DD-r²SCAN run on ferroelectric orthorhombic hafnium(IV) oxide, point defect Ta_Hf, spin magnetic moments of 0 and 1 μB in charge states +1 and 0, respectively finished: transition level above valence band (+1/0) = 5.03 eV, transition level below conduction band (+1/0) = 1.85 eV